DFT results

The (11-20) surface of LiAgC2 (lithium silver carbide) [P-6m2] (7.5 Å thin film) was studied in HSE06 hybrid DFT, where its theoretical minimum direct band gap equals 2.475 eV.
Within r2SCAN meta-GGA, a lithium oxide(001) slab [P4_2/mnm] (18.4 Å thin film) is found to have a theoretical minimum direct band gap of 3.723 eV.
HgZnS2 [Pna21] was studied in GGA-PBEsol, where its theoretical minimum direct band gap equals 0.648 eV.
Within GGA-PBEsol, the (110) surface of Pb3Sn2S3Se2 [I4mm] (11.8 Å film) is found to have a theoretical minimum direct band gap of 0.753 eV.
Within HSE06 hybrid DFT, a Pb3CdS2Se2(11-20) slab [R-3m] (6.2 Å thin film) is found to have a theoretical minimum direct band gap of 1.094 eV.
CsH2I [Pmmn] was studied in mTASK, where its theoretical minimum direct band gap equals 7.843 eV.
Within HSEsol, a CsNaPo(100) slab [P4/nmm] (10.7 Å thin film) is found to have a theoretical minimum direct band gap of 2.078 eV.
Within HSE06 hybrid DFT, the (001) surface of TiSnS4 (titanium tin sulfide) [P2_1/c] (12.2 Å thin film) is found to have a theoretical minimum direct band gap of 0.986 eV.
a GaAl2PSb2(010) slab [Cm] (8.4 Å thin film) was studied in HSE06 hybrid DFT, where its theoretical minimum direct band gap equals 1.643 eV.
An atomically thin sheet of Ca2CdI6 (calcium cadmium iodide) [P-31m] (4-layer slab) was studied in r²SCAN+rVV10, where its theoretical minimum direct band gap equals 3.076 eV.
Within r2SCAN meta-GGA, the (010) surface of Li5ReN4 [Pmmn] (10.0 Å film) is found to have a theoretical minimum direct band gap of 2.872 eV.
a SnGe8C(11-20) slab [R3m] (3.9 Å thin film) was studied in HSE06 hybrid DFT (remark: doubtful), where its theoretical minimum direct band gap equals 0.305 eV.
Within r2SCAN meta-GGA, a K6AsBi(11-20) slab [P-6m2] (5.9 Å thin film) is found to have a theoretical minimum direct band gap of 0.242 eV.
Within DFT-LDA, the (110) surface of Ba2Se3 (barium selenide) [I4_1md] (12.8 Å thin film) is found to have a theoretical minimum direct band gap of 1.118 eV.
Within HSE06 hybrid DFT, a Cd2GeSe4(101) slab [I-42m] (21.0 Å thin film) is found to have a theoretical minimum direct band gap of 2.454 eV.
Within DFT-LDA, the (11-20) surface of CsLiZrF6 (cesium lithium zirconium fluoride) [P312] (8.2 Å thin film) is found to have a theoretical minimum direct band gap of 4.288 eV.